Computed values

mullite-type Bi2Fe2Al2O9 / r2SCAN+U (remark: without scattering by spins) / lattice thermal conductivity along a at 300 K by the Boltzmann equation in r2SCAN+U 4.92 W/(m K) / lattice thermal conductivity along b at 300 K by the Boltzmann equation in r2SCAN+U 5.91 W/(m K) / lattice thermal conductivity along c at 300 K by the Boltzmann equation in r2SCAN+U 6.77 W/(m K) / lattice thermal conductivity in its best direction at 300 K by the Boltzmann equation in r2SCAN+U 6.77 W/(m K) / mean lattice thermal conductivity with one isotope of each element at 300 K by the Boltzmann equation in r2SCAN+U 5.89 W/(m K)
Mg30ZnMnO32 (P4/mmm) / r2SCAN+U (remark: without scattering by spins) / lattice thermal conductivity along a at 300 K by the Boltzmann equation in r2SCAN+U 28.02 W/(m K) / lattice thermal conductivity along b at 300 K by the Boltzmann equation in r2SCAN+U 28.02 W/(m K) / lattice thermal conductivity along c at 300 K by the Boltzmann equation in r2SCAN+U 26.72 W/(m K) / lattice thermal conductivity in its best direction at 300 K by the Boltzmann equation in r2SCAN+U 28.02 W/(m K) / mean lattice thermal conductivity with one isotope of each element at 300 K by the Boltzmann equation in r2SCAN+U 28.77 W/(m K)